HSE06-D3(BJ)//r2SCAN+rVV10 run on SiO₂(101) (α-cristobalite) with 4.9 F nm⁻², ligand transfer F* + Zn(acac)2 → acac* + ZnF(acac), which hands acac to a top Si atom (originally bonded to 3 O and 1 F), 1.63 nm² cell (remark: not checked against measurements) finished: adsorption energy before reaction (negative if bound) = -0.64 eV, net reaction energy including product desorption, relative to the separated reactants = 0.94 eV
HSE06-D3(BJ)//r2SCAN+rVV10 with a CCSD(T) cluster correction run on Si(100)-(2×1), with one NH2 and one H on each dimer, and every NH2 on the same side of the row, reaction N-H* + AlCl3 → N-AlCl2* + HCl (first ligand exchange), 1.18 nm² cell (remark: not checked against measurements) finished: reactant adsorption energy (negative if bound) = -2.14 eV, energy of the separated products relative to the separated reactants = -0.90 eV, pre-desorption reaction energy E_rxn (vs. separated reactants) = -1.24 eV, energy required to desorb the gaseous product = 0.34 eV
r2SCAN+rVV10 run on bare Ge(100) surface with buckled (asymmetric) dimers ordered p(2×2), reaction AlCl3 → AlCl2* + Cl* (dissociative adsorption), 1.28 nm² cell (remark: not checked against measurements) finished: adsorption energy before reaction (negative if bound) = -1.78 eV, reaction energy from separated reactants to product = -1.27 eV, reaction energy at the most stable site found, from separated reactants to product = -1.41 eV